Calculated properties

- V3Si contact to BeTe(001): DFT-r2SCAN interface energy 1.36 J/m²
- Gd on AlGaAs2(001): DFT-r2SCAN interface energy -2.83 J/m²